With DFT (r2SCAN), we obtain for a Zn atom (neighbours O at 1.89 and 1.95 Å; nearest metal Ga at 3.13 Å; 1.92 Å from the defect) with the most spin in its sphere at an O vacancy (charge +1; the missing O was bonded to 2 In and 1 Zn; nearest metals Zn at 1.9 Å, In at 2.3 Å, In at 2.5 Å, Ga at 3.1 Å and Ga at 3.8 Å) in low-density amorphous InGaZnO4 (5.24 g/cm³) (remark: a learned potential made the glass; this form is never the stable one in HSE06) a site-projected s spin magnetisation (PAW sphere) of 0.122 electrons, a p-orbital spin population in the atom's PAW sphere of 0.065 electrons and a d component of the site-projected spin magnetisation (PAW sphere) of -0.005 electrons.